Crystal; Space group; Case; Theory; Result
LaCuCdAs2 (lanthanum copper cadmium arsenide); P3m1, No. 156; zinc substitutional on copper (Zn_Cu), 1 of 6 replaced; WC; computed HOMO-LUMO energy gap ΔE_HL 0.000 eV
2H-SnS2; P-3m1; Te substituting for S, 1 in 18; rev-vdW-DF2; ΔE_sub 0.90 eV
ZrTiSn2Se8; P2; -; r2SCAN+D3(BJ); "ρ 5.493 g/cm³; nearest-neighbor distance averaged over all atoms 2.609 Å; a 6.190 Å; b 7.584 Å; lattice parameter c 6.493 Å; ∠(a, c) of the conventional cell 90.83 deg"
TiSn3S4Te4; C2/m; -; HSE; DOS within ~0.4 eV of E_F 0.252 states/eV per atom